Computed values

Q: What does r2SCAN meta-GGA give for MnAl2 intermetallic in Pnma, #62?
A: The L* value is 79, the CIELAB red-green coordinate a* is 0.00, the CIE 1976 b* coordinate is 2 and the chroma in the CIE L*a*b* colour space is 2.

Q: What does r²SCAN+rVV10 give for calcium gallium telluride (CaGa2Te4) in Cccm, #66?
A: The Vzz at the Ca nucleus is -0.77 ×10²¹ V/m², the quadrupole asymmetry parameter for calcium is 0.99, the Ca NQCC (absolute value) is 0.764 MHz, the highest zero-field quadrupole resonance frequency of the Ca nuclei is 0.146 MHz, the Vzz at the Ga nucleus is -1.13 ×10²¹ V/m² and the quadrupole asymmetry parameter for gallium is 0.87.

Task: estimate the r2SCAN meta-GGA result for Y2Cu2SnSi in P-6m2.
Answer: unscreened free-electron (Drude) plasma energy 2.90 eV, lowest principal unscreened plasma frequency 1.69 eV, lowest-energy plasmon 14.11 eV, −Re(ε)/Im(ε) at a wavelength of 633 nm 0.50, total solar absorptance of an opaque surface 46 % and luminous transmittance of a 10 nm thick film 40 %

Q: What does r2SCAN meta-GGA give for Sc12Fe6Al intermetallic in Im-3, #204?
A: The formation energy per atom is -0.03 eV/atom.

Task: estimate the r²SCAN+U+rVV10 result for sodium thallium manganese bromide (NaTl2MnBr6) in P-1, #2.
Answer: formation energy per atom -1.08 eV/atom

Q: What does r²SCAN+rVV10 give for rubidium calcium cadmium antimonide (Rb2CaCdSb2) in Ibam, #72?
A: The valence-band separation Ev1 − Ev2 is 0.01 eV.

Q: What does r2SCAN meta-GGA give for MgAu7 in I4/mmm?
A: The R at λ = 450 nm is 45 %, the R at λ = 550 nm is 68 %, the R at λ = 633 nm is 87 % and the R at λ = 650 nm is 87 %.

Q: What does r2SCAN meta-GGA give for Zr4Ni3Pd in Pmm2?
A: The rigidity modulus is 37.9 GPa, the Young's modulus E is 105 GPa, the ν is 0.38, the mass density is 7.81 g/cc, the B is 146 GPa and the universal anisotropy is 4.2.

Q: What does r2SCAN meta-GGA give for SmMg2Cu9 in P63/mmc?
A: The plasma energy ħω_p is 4.05 eV, the rms Fermi velocity ⟨v_F²⟩^(1/2) is 4.66 ×10⁵ m/s, the ρλ is 15.2 ×10⁻¹⁶ Ω m², the smallest intraband plasma frequency is 3.32 eV, the ωp,max is 5.22 eV and the product of resistivity and electron mean free path along the most favourable axis is 9.56 ×10⁻¹⁶ Ω m².

Task: estimate the r2SCAN meta-GGA result for NiIrZn intermetallic in C2/m, #12.
Answer: plasma energy ħω_p 3.96 eV, rms Fermi velocity ⟨v_F²⟩^(1/2) 3.67 ×10⁵ m/s, ρλ 12.9 ×10⁻¹⁶ Ω m², smallest intraband plasma frequency 3.44 eV, ωp,max 4.27 eV and product of resistivity and electron mean free path along the most favourable axis 11.5 ×10⁻¹⁶ Ω m²

Task: estimate the r2SCAN meta-GGA result for lanthanum platinum germanide (LaPtGe2) in Immm, #71.
Answer: imaginary part of the interband dielectric function at 0.5 eV 38, imaginary part of the interband dielectric function at 0.75 eV 29, imaginary part of the interband dielectric function at 1 eV 19, imaginary part of the interband dielectric function at 1.25 eV 19, imaginary part of the interband dielectric function at 1.5 eV 21 and imaginary part of the interband dielectric function at 2 eV 17

Task: estimate the r2SCAN meta-GGA result for CrNiRu3 intermetallic in P2_1/m, #11.
Answer: Cr atomic magnetic moment μ(Cr) 2.15 Bohr magnetons and Ni atomic magnetic moment μ(Ni) -0.32 Bohr magnetons